DFT results

RuPtCuAl₆ [P4mm] was studied in MACE-MPA-0 (machine-learned potential), where its atomic volume equals 17.0 A^3/atom.
Within PET-OMAD-S+D3(BJ) (machine-learned potential), Cu2ZrSSeTe [C2/m] is found to have an atomic volume of 20.6 A^3/atom.
Within EAM (force field), Au₃Ag₄ [C2/m] is found to have an atomic volume of 17.3 A^3/atom.
Within DFT-HSE06, Mg2CdO3 [Cc] is found to have an atomic volume of 13.1 A^3/atom.
LaCu₂InGe [P4/nmm] was studied in DFT-r2SCAN, where its atomic volume equals 19.6 A^3/atom.
Pd₅Se [C2/m] was studied in MACE-MPA-0 (machine-learned potential), where its atomic volume equals 15.7 A^3/atom.
Within r2SCAN+rVV10, Pb4AtI7 [Cm] is found to have an atomic volume of 42.7 A^3/atom.
Within DFT-r2SCAN, Zr₇TaC₄ [P3m1] is found to have an atomic volume of 16.9 A^3/atom.